Computed values

| Crystal | Symmetry | Case | Functional | Result |
|---|---|---|---|---|
| W2SeS3 | P-6m2 | (0001) surface, ending in S over W, S, S, W, S and Se and, on the other side, ending in S over W, S and Se | r2SCAN+rVV10 | average surface energy 0.19 J m-2; cleavage energy Ecl 24.3 meV Å⁻²; tensile surface stress averaged over both faces and all in-plane directions 0.0 N/m |
| CdIn4Sb4S | R3m | (10-11) surface, ending in In over S and, on the other side, ending in Sb over In and Sb | r2SCAN+rVV10 | average surface energy 0.63 J m-2; tensile surface stress averaged over both faces and all in-plane directions 0.4 N/m |
| (101) iron trialuminide surface | P42/mnm, #136 | terminated by Fe over Al and, on the other side, terminated by Al over Al and Al | DFT-r2SCAN | average surface energy 2.04 J m-2; tensile surface stress averaged over both faces and all in-plane directions 2.2 N/m |
| (10-11) Sc4RhPt2Zn surface | R-3m, #166 | terminated by Zn over Sc and, on the other side, terminated by Sc over Pt, Sc and Rh | DFT-r2SCAN | average surface energy 1.57 J m-2; tensile surface stress averaged over both faces and all in-plane directions 1.3 N/m |
| MgCdSn2As4 | I-4 | (101) surface, ending in half a plane of Cd over As and Sn and, on the other side, ending in half a plane of Cd over As and Mg | r2SCAN+rVV10 | average surface energy 0.82 J m-2; tensile surface stress averaged over both faces and all in-plane directions 0.7 N/m |
| (10-10) κ-Hf9Mo4Si surface | - | terminated by half a layer of Hf over 2 Hf and, on the other side, terminated by half a layer of Hf over 2 Hf and Si | DFT-r2SCAN | average surface energy 2.20 J m-2; tensile surface stress averaged over both faces and all in-plane directions 1.3 N/m |
| (0001) CaPd5 surface | P6/mmm, #191 | terminated by 3 Pd over CaPd2 and, on the other side, terminated by CaPd2 over 3 Pd | DFT-r2SCAN | average surface energy 1.45 J m-2; tensile surface stress averaged over both faces and all in-plane directions 1.2 N/m |
| (100) La2Au surface | Pnma, #62 | terminated by La over Au and, on the other side, terminated by 2 La over La | DFT-r2SCAN | average surface energy 0.94 J m-2; tensile surface stress averaged over both faces and all in-plane directions 1.1 N/m |
| (0001) HfRh4Al3 surface | R-3m, #166 | terminated by Al over Rh, Al, Rh and Hf and, on the other side, terminated by Rh over Al, Rh and Hf | DFT-r2SCAN | average surface energy 2.10 J m-2; tensile surface stress averaged over both faces and all in-plane directions 2.1 N/m |
| (110) AuGeP surface | C2, #5 | terminated by P over Au and, on the other side, terminated by Ge over Au | DFT-r2SCAN | average surface energy 1.13 J m-2; tensile surface stress averaged over both faces and all in-plane directions 0.2 N/m |
| (110) G-phase Ti6Co7Al16 surface | - | terminated by 2 Al over 2 Ti and, on the other side, terminated by Ti2Co3Al8 over 2 Al | DFT-r2SCAN | average surface energy 2.03 J m-2; tensile surface stress averaged over both faces and all in-plane directions 1.9 N/m |
| Sc7Si2Te2 | Imm2 | (010) surface, ending in ScTe2 over Sc and, on the other side, ending in Sc over Sc and Sc | DFT-r2SCAN | average surface energy 0.82 J m-2; tensile surface stress averaged over both faces and all in-plane directions 1.0 N/m |
| MoRu7 | P-6m2 | (10-11) surface, ending in MoRu over 2 Ru and, on the other side, ending in 2 Ru over 2 Ru and 2 Ru | DFT-r2SCAN | average surface energy 3.29 J m-2; tensile surface stress averaged over both faces and all in-plane directions 3.0 N/m |
| (001) AlPSe3S surface | P1, #1 | terminated by half a layer of P over SeS and, on the other side, terminated by half a layer of P over 2 Se | r2SCAN+rVV10 | average surface energy 0.59 J m-2; energy of occupied surface states above the valence band maximum 0.33 eV; E_CBM − ESS (lowest unoccupied surface state) 0.36 eV; tensile surface stress averaged over both faces and all in-plane directions 0.6 N/m |
| (210) TiTa3C4 surface | Pm-3m, #221 | terminated by Ta2C2 over TiTaC2 and, on the other side, terminated by TiTaC2 over Ta2C2 | DFT-r2SCAN | average surface energy 2.71 J m-2; tensile surface stress averaged over both faces and all in-plane directions 1.9 N/m |
| (001) BaMg2Pt2 surface | I4/mmm, #139 | terminated by Ba over Pt and, on the other side, terminated by Pt over 2 Mg | DFT-r2SCAN | average surface energy 1.05 J m-2; tensile surface stress averaged over both faces and all in-plane directions 0.3 N/m |